DFT results

r²SCAN on r²SCAN+rVV10 geometries run on bare α-Al2O3(0001), surface O atom (bonded to 3 Al, and to Si of the adsorbate; 0.1 Å above the adsorbate-free surface's top heavy atom) beside the adsorbed product of the step SiMe3Cl → SiMe3* + Cl*, coverage 0.73 per nm² (remark: the product may have lower forms) finished: ground-state Bader charge of O = -1.68 e, final-state partial charge on O from Bader analysis, including the charge of the core hole = -0.98 e
r²SCAN on r²SCAN+rVV10 geometries run on fluorinated m-HfO₂(-111) at a coverage of 18.3 F atoms nm⁻², O atom (bonded to C; one of 5 alike) of intact adsorbed Mo(CO)6, coverage 0.76 per nm² (remark: the surface is metastable, as it has a lower form; a bond of the surface opens) finished: ground-state Bader charge of O = -1.13 e, final-state partial charge on O from Bader analysis, including the charge of the core hole = -0.67 e, increase in the adsorbate's Bader electron population with the core hole (an overestimate of the charge transfer) = 0.05, spread of the O 1s initial-state shifts across like atoms (highest minus lowest) = 0.43 eV
DFT-r2SCAN run on quartz (SiO₂) (P3₂21), F_{O}–V_{Si} center, charge -1 finished: Bader effective charge of an individual O atom at a distance of 3.3 Å from the defect center = -1.61 e, q_Bader(Si) averaged over 2 atoms 3.6 Å from the defect center = 3.21 e, Bader effective charge of an individual O atom at a distance of 3.6 Å from the defect center = -1.62 e, Bader effective charge of an individual Si atom at a distance of 3.7 Å from the defect center = 3.22 e, q_Bader(O) averaged over 2 atoms 3.9 Å from the defect center = -1.60 e, Bader effective charge of an individual O atom at a distance of 4.0 Å from the defect center = -1.60 e